compound	symmetry	functional	DOS at the Fermi level [per eV per atom]
AlSc8	I4/mmm	r2SCAN	1.02